Computed values

## bare Cu(111) versus amorphous SiO2 with 4.1 OH per nm², initial uptake of (cyclopentadienyl)tris(dimethylamido)hafnium after the inhibitor methanesulfonic acid (100 Pa; a layer with a one-molecule gap in each cell wherever it stays), precursor at 10 Pa
transition-state theory on rev-vdW-DF2//r²SCAN+rVV10 (no better than guessing on published processes) results
remark: this method missed its lab check on sticking probabilities; first steps on ideal surfaces, not a film's selectivity; one patch of a glass that a learned potential made; the slab has a lower form; this approach missed its lab check on selectivity; uptake on Cu(111) is rough; uptake on SiO2 is rough
log10[uptake rate on Cu(111) / uptake rate on SiO2] at 150 °C: 4.5